Calculated properties

CH2CCHCCH adsorbed on Mo(111); detailed balance with unit sticking on r2SCAN+rVV10//rev-vdW-DF2 (remark: the same calculation in rev-vdW-DF2 missed its lab check on binding energies); log10 k_des(200 °C) in s⁻¹ -41.8; log10 k_des(300 °C) in s⁻¹ -31.0; log10 k_des(400 °C) in s⁻¹ -23.4
reaction 4 TiAl(s) + AlCl3(g) → 5/2 TiAl2(s) + 3/2 TiCl2(s); r2SCAN+rVV10//rev-vdW-DF2 (remark: this method missed its lab check, putting depositions too far uphill); electronic energy of reaction -2.38 eV; ΔG at 200 °C with each gas at 1 bar -1.20 eV; ΔG at 300 °C with each gas at 1 bar -0.97 eV; ΔG at 400 °C with each gas at 1 bar -0.75 eV
gaseous tBu-amd, name: the neutral radical of the N,N'-di-tert-butylacetamidinato ligand; binary-encounter-Bethe (BEB) theory on Hartree-Fock orbitals with an ωB97M-V threshold (remark: not checked against measurements); k_ion (Maxwellian electrons, k_BT = 2 eV) 4e-16 m³/s; k_ion (Maxwellian electrons, k_BT = 3 eV) 3.8e-15 m³/s; k_ion (Maxwellian electrons, k_BT = 5 eV) 2.9e-14 m³/s; k_ion (Maxwellian electrons, k_BT = 10 eV) 1.7e-13 m³/s
Si(110), with one H on each top Si atom, etch step (*Si)(*SiH)2SiF + HF(g) → (*SiH)2SiF2 + *SiH (HF breaking the Si-Si back bond), 1.25 nm² cell; r2SCAN+rVV10; ZPE(TS) − ZPE(adsorbed reactant) -0.08 eV; zero-point vibrational energy (ZPVE) contribution to the transition state energy relative to isolated reactants -0.02 eV; ΔZPE for reactant adsorption 0.06 eV; ZPE correction to the reaction energy (separated reactants → product) 0.02 eV
interstitial H near the interface of Al2O3 on As-terminated In0.5Ga0.5As(001), 9.2 Å into the In0.5Ga0.5As from interface 1, the upper As-terminated (001) face of In0.5Ga0.5As against Al2O3, bonded to 1 As + 1 In at charge +1, bonded to 1 Ga at charge -1; TASK (remark: one site in one model; its depth differs with its charge; the same calculation in HSE06 missed its lab check); effective U for charge state 0 -0.94 eV
O3 W1 (P2₁/c), C_W center; HSE06 (remark: the host's gap is unsure); (2+/2-) transition level above the valence band 1.80 eV; (2+/2-) transition level below the conduction band 1.31 eV
alpha-Si₃N₄ (P31c), Ptᵢ center; HSE06 (remark: a lower state may be missing; this method missed its lab check on levels); 0–0 transition energy for electron capture starting from charge state +1 3.95 eV; E_rel (e⁻ capture at q = +1) 1.01 eV; mean phonon energy ħω for electron capture at q = +1 67 meV; classical electron capture barrier for charge state +1 2.13 eV; PL band maximum ħω_max for radiative capture of a CBM electron in charge state +1 2.94 eV; spectral width of the emission at T = 300 K (e⁻ capture, initial q = +1) 0.66 eV
hexagonal GeO₂, Sn_Ge center; DD-RSH-CAM (remark: the host's gap may be too wide); (1+/0) donor level above the valence band 2.12 eV; (1+/0) donor level below the conduction band 6.54 eV
dissociative ionization of gas-phase TeO₂Cl₂ by electron impact to give TeOCl₂⁺ + O + 2e⁻; CCSD(T)//ωB97X-D3(BJ) (remark: not checked against measurements); thermochemical threshold at 0 K 12.53 eV
gaseous TaF(NH2), name: amidofluorotantalum; ωB97M-V//ωB97X-D3(BJ) (remark: a ground state's spin is unsure); Ta 6s character of the excess-electron orbital in the relaxed anion 68 %; Ta 5d character of the excess-electron orbital in the relaxed anion 23 %; portion of the geometry-optimised anion's extra-electron orbital falling outside the shells occupied in the free atoms 7 %; r_rms of the extra electron's orbital in the relaxed anion 2.4 angstrom
gaseous SiMe(OMe)3, name: trimethoxy(methyl)silane; ωB97M-V//ωB97X-D3(BJ) (remark: not checked against measurements); IE_v 10.29 eV; ionization energy (adiabatic) 9.50 eV
gaseous SiH2(SMe2), name: (dimethyl sulfide)dihydridosilicon; CCSD(T)//ωB97X-D3(BJ) (remark: not checked against measurements); IE_v 7.64 eV; ionization energy (adiabatic) 7.00 eV; adiabatic electron affinity EA_ad (anion fragments into a weakly bound complex) 0.27 eV; anion VDE (anion is a weakly bound complex of fragments) 1.35 eV
clean (-111) face of HfO₂ in the monoclinic phase, C atom (bonded to 2 H, N and C; one of 3 alike) of intact adsorbed Hf(NEtMe)4, surface coverage 0.76 nm⁻²; r2SCAN+rVV10; d_C-H 1.10 angstrom; d_C-N 1.46 angstrom; length of the C–C bond 1.53 angstrom; perpendicular height above the outermost heavy atom of the adsorbate-free substrate 4.0 angstrom
gas-phase protolysis Rh(acac)3 + CH3OH → Rh(CH3O)(acac)2 + Hacac, Hacac: acetylacetone (enol), acac: acetylacetonate; ωB97M-V//ωB97X-D3(BJ); ratio of the Eckart tunneling-corrected to the uncorrected rate constant for the highest TS at 100 °C 1; ratio of the Eckart tunneling-corrected to the uncorrected rate constant for the highest TS at 200 °C 1; ratio of the Eckart tunneling-corrected to the uncorrected rate constant for the highest TS at 300 °C 1; ratio of the Eckart tunneling-corrected to the uncorrected rate constant for the highest TS at 400 °C 1
wurtzite AlN (P6₃mc), Hᵢ-Hᵢ pair, charge -1, spin 1/2, about C3v symmetry, nucleus: Al with 4 N at 1.87 to 1.90 Å, 3.67 Å from the atom with the most spin, mean of 3 alike; HSE06 (remark: this charge is never the stable one); ²⁷Al quadrupolar coupling constant -1.31 MHz; η_EFG 0.07; N↑ − N↓ in the atom's Voronoi cell 0.003 electrons; atomic d spin population ρ_d (PAW sphere) 0.001 electrons
CCHCH₂CCCH₂CH₂CO(a) → CCHCHCCCH₂CH₂CO(a) + H(a) on the Ru(0001) facet; harmonic transition-state theory on r2SCAN+rVV10//rev-vdW-DF2 (remark: the same calculation in rev-vdW-DF2 missed its lab check on barriers); decadic logarithm of the forward rate coefficient in s⁻¹ at 200 °C 9.5; decadic logarithm of the forward rate coefficient in s⁻¹ at 300 °C 10.2; decadic logarithm of the forward rate coefficient in s⁻¹ at 400 °C 10.7; 300 °C reverse rate constant per site at unit coverages, log10(k/s⁻¹) 5.8